Computed values

1. the gas-phase dissociative electron attachment e⁻ + SnMe2(CF3) → SnMe(CF3) + CH3⁻: B2GP-PLYP-D3(BJ)//ωB97X-D3(BJ) (remark: not checked against measurements) thermochemical reaction threshold ΔE(0 K) 1.56 eV
2. amorphous 2:1:1 indium-gallium-zinc oxide, O atom (neighbours In at 2.07 Å (which has 5 O), In at 2.11 Å (5 O), In at 2.18 Å (6 O)), defect-free, quenched sample 1: r2SCAN ΔSCF (remark: not checked against measurements; a learned potential made the glass) O 1s core-level shift (CLS) from the mean O binding energy in the pristine film -0.49 eV
3. gas-phase oxidative addition of H2O to Pt(CH3)2 to form PtH(CH3)2(OH): CCSD(T)//ωB97X-D3(BJ) (remark: the same calculation in ωB97M-V missed its lab check on transition metals' reaction enthalpies) enthalpy of reaction at 298 K -0.9 kJ/mol
4. reaction RuCp(CO)2* → Ru(CO)2* + (Cp)* on Ru(0001): harmonic transition-state theory on optB88-vdW//rev-vdW-DF2 (remark: the same calculation in rev-vdW-DF2 missed its lab check on barriers; a much lower path may exist; DFT didn't follow the whole path) log10 of the forward rate coefficient in s⁻¹ at 200 °C 2.7, log10 of the forward rate coefficient in s⁻¹ at 300 °C 4.6, log10 of the forward rate coefficient in s⁻¹ at 400 °C 6.0, log10 of the reverse rate constant in s⁻¹ at 300 °C, per site at unit coverages 3.3
5. polar Pca2₁ phase of HfO2 with 3.12 cat.% Ce, stress-free, one quasi-random Hf31CeO64 cell: PBEsol lattice constant a 5.238 angstrom, unit-cell parameter b 5.032 angstrom, lattice parameter c 5.056 angstrom
6. α-quartz SiO2(0001) with 9.7 geminal silanols per nm², ordered monolayer of the aminosilane C6H17NSi (O-H* + R-SiMe2(NMe2) → O-SiMe2R* + HNMe2, R = ethyl), 3.25 molecules per nm², 2 per cell: rev-vdW-DF2 (remark: this kind of calculation missed its lab check; such changes were mostly too negative) work function change upon coating (vacuum level shift, no band bending) -1.26 eV
7. monoclinic HfO2 (P21/c, no. 14), carbon–calcium defect pair (CO–CaHf), charge +2, at a 3-fold site of O, C1 symmetry, local vibrational mode: the 2nd highest of 2, mainly a stretch of O-C: HSE06 at r2SCAN's lattice (remark: its lab check passed, but had no case like this) ω_harm 1205 cm^-1
8. one Ga atom on free-standing graphene with a divacancy whose 4 rim atoms are alternately substituted by N and O: rev-vdW-DF2 on r2SCAN+rVV10 geometries (remark: not checked against measurements) barrier to cross the sheet from its landing position 2.14 eV